First-principles data

Compound; Space group; System; Functional; Remark; Result
cinnabar-type mercury(II) oxide; -; -; PBEsol+D3; doubtful; harmonic mean of the directional hole effective masses 1.806 m_e
triclinic C₁₀H₁₂As₂; P1̄; -; r²SCAN+D3(BJ); doubtful: two programs disagree under rVV10; harmonic mean of the directional hole effective masses 4.046 m_e
tetragonal AlB₄N₅; I4̄; -; r²SCAN; -; harmonic mean of the directional hole effective masses 0.579 m_e
monoclinic TaI₃Br; C2/m; -; r²SCAN+D3(BJ); doubtful; harmonic mean of the directional hole effective masses 0.747 m_e
monoclinic Mg₂Sn₂SiO₈; C2/m; -; PBEsol+D3(BJ); -; harmonic mean of the directional hole effective masses 2.181 m_e
half-Heusler ThRhSb; -; -; r²SCAN+SOC; doubtful; harmonic mean of the directional hole effective masses 0.244 m_e
HP1-SiS2; P21/c; -3.6% uniaxial strain along [001]; GLLB-SC; -; harmonic mean of the directional hole effective masses 1.559 m_e
HfPtS4; C2/m; -; rev-vdW-DF2; doubtful; harmonic mean of the directional hole effective masses 1.005 m_e
tetragonal silver aluminum telluride; I4̄2d; (100) in-plane biaxial strain of -3%; r²SCAN-L; -; harmonic mean of the directional hole effective masses 0.345 m_e
C34H54S2; P-1; -; rVV10; -; harmonic mean of the directional hole effective masses 3.230 m_e
orthorhombic carbon subsulfide; Cmce; -; TASK; doubtful; harmonic mean of the directional hole effective masses 1.088 m_e
monoclinic C₁₀H₈I₂N₂Ni; C2/c; keeping the C₁₀H₈I₂N₂Pt lattice; TASK; doubtful; harmonic mean of the directional hole effective masses 7.318 m_e
rhombohedral CBrAs; R3m; under biaxial strain of -1.5% in the (0001) plane, other dimensions fixed; LDA; -; "harmonic mean of the directional hole effective masses 0.661 m_e; ΔE vs. the undeformed cell 1.362 meV atom⁻¹; direction-averaged in-plane stress σip (positive for tension) -0.435 GPa"
BaSbO3; C2/m; +2.25% uniaxial strain along [001], other dimensions held; PBEsol; doubtful; harmonic mean of the directional hole effective masses 0.646 m_e
cubic Mg₂Ta₂O₇; Fd3̄m; -; r²SCAN; doubtful; harmonic mean of the directional hole effective masses 1.639 m_e
CsKInBi; R3m; at 1 GPa; PBEsol; -; harmonic mean of the directional hole effective masses 0.636 m_e